Calculated properties

formula; space group; system; functional; result
Ru8Al3Ge4Si3; P4mm; (001) surface plane, slab: large; r²SCAN; r2SCAN Ead(CO) -0.56 eV
SiPSe; Pnna; -; DD-r²SCANH with spin-orbit coupling; offset of the lowest direct gap above the band gap computed with DD-r²SCANH 0.23 eV
In7Ga16ReN24; Pm; (12-1) surface plane; r²SCAN; specific surface energy 1.5 J/m2
MnAsO4; P21/c; -; r²SCAN; "crystal density 4.47 g cm⁻³; energy relative to the most stable decomposition products -3 meV per atom; cohesive energy 4.56 eV atom⁻¹"